At the r²SCAN ΔSCF on r²SCAN+rVV10 geometries level, a surface Ir atom (bonded to H and 9 Ir, and to C of the adsorbate; 0.1 Å above the adsorbate-free surface's top heavy atom) beside intact adsorbed (1,3-cyclohexadiene)(methylcyclopentadienyl)iridium on bare Ir(111) (coverage 0.98 per nm²) (remark: its lab check passed, but had no case like this; partly dissociated, with a bond stretched by over 18%) shows an Ir 4f7/2 core-electron binding energy (CEBE) from EF on a scale anchored to one measured line of 60.58 eV, an Ir 4f7/2 chemical shift referenced to the substrate's own Ir 4f7/2 line of -0.22 eV, an Ir 4f7/2 initial-state shift vs. the substrate line of -0.29 eV and an Ir 4f7/2 final-state shift vs. the substrate line of 0.07 eV.